HISS gives β-SnSe (Cmcm) a calculated band gap of 0.61 eV. In the lab, SnSe (orthorhombic distorted rock salt) shows a band gap of 0.9 eV (300 K, indirect).